Calculated properties

Si2H6/Si(111):Cl, with each top-layer Si bonded to a single Cl, molecular adsorbate, areal density 0.87 nm⁻²; r²SCAN+rVV10 (remark: at best metastable, as a reacted form is lower in r2SCAN+rVV10); change in vacuum level on adsorption: 0.03 eV